DFT results

optB86b-vdW run on α-NaN3, (100) slab, d_slab = 8.9 Å finished: ionization potential = 5.65 eV
GGA-PBE run on MnP-type MoAs, (001) slab, d_slab = 12.8 Å (remark: doubtful: it includes the strain energy of another functional's geometry) finished: surface energy γ = 1.79 J m-2